Computed values

When VNiSi4 (R-3m) is calculated with PET-OMat-S (machine-learned potential), the minimum optical phonon frequency ω_min at the Γ point (imaginary modes negative) is 159.8 cm⁻¹.